First-principles data

| Crystal | Space group | System | Functional | Softest optical mode frequency at q = 0 (negative if unstable) [cm^-1] |
|---|---|---|---|---|
| Ta2YLuO8 | C2, #5 | - | MACE-MPA-0 (machine-learned potential) | 99.29 |
| chalcopyrite CuGaSe2 | I-42d | at 4 GPa | DFT-PBE | 56.72 |
| ordered Ge0.75Si0.25 | P-6m2, #187 | -3% uniaxial strain along [0001] | DFT-PBEsol | 46.76 |
| ordered Hg0.5Zn0.5Se0.5Te0.5 | R3m, #160 | -3% biaxial strain in the (10-10) plane, other dimensions held | SevenNet-l3i5 (machine-learned potential) | 21.51 |
| MgCo4O5 | I-4 | - | MACE-MPA-0 (machine-learned potential) | 131.2 |
| TiSiO4 | Cmmm, #65 | - | SCAN | -120.4 |
| AuLi3 | Fm-3m, #225 | - | DFT-PBEsol | 175.1 |
| Ca3Hf3Al2C2 | P-4m2 | - | PET-OMat-S (machine-learned potential) | -79.30 |
| TiMo2N3 | P-6m2, #187 | - | DFT-PBEsol | 156.3 |
| Zn4S2SeTe | P3m1 | - | Stillinger-Weber (force field) | 53.24 |
| Al2In3BN6 | P31m, #157 | - | DFT-PBE | 136.8 |
| MgI2 | R-3m, #166 | -2.4% biaxial strain in the (0001) plane | PBE+D4 | 66.22 |
| GaN | - | -1.5% biaxial strain in the (0001) plane | vdW-DF2 | 139.0 |
| Nb2TaBaO6 | Amm2, #38 | - | MACE-MPA-0 (machine-learned potential) | 67.34 |
| YSeH | P-6m2, #187 | - | DFT (LDA) | 197.0 |
| ReSSe | P-3m1, #164 | - | PBE+D3(BJ) | 24.28 |